Simulation summary

According to DFT (r2SCAN), alpha-Zn2P2O7 has an inverse volume compressibility of 101 GPa.